DFT results

non-crystalline InGaZnO₄, In atom (neighbours O at 2.08, 2.09, 2.14, 2.25, 2.30 and 2.47 Å; nearest metal Zn at 3.19 Å; 5.2 Å from the defect) at an O vacancy (charge +1; the missing O was bonded to 2 In, 1 Ga and 1 Zn; nearest metals Ga at 1.7 Å, In at 2.4 Å, Zn at 2.6 Å, In at 2.8 Å and Zn at 3.2 Å); HSE06 on r2SCAN geometries (remark: not checked against measurements; a learned potential made the glass; this method's Ga and In couplings were 30 to 70% too small in two measured radicals; the isotropic part lacks core polarization; this form is never the stable one in HSE06); ¹¹⁵In isotropic hyperfine coupling constant 52.7 MHz; weakest principal hyperfine coupling to the indium-115 nucleus 51.4 MHz; ¹¹⁵In HFCC (intermediate-magnitude principal component) 51.4 MHz; ¹¹⁵In hyperfine interaction along the principal axis of strongest coupling 55.4 MHz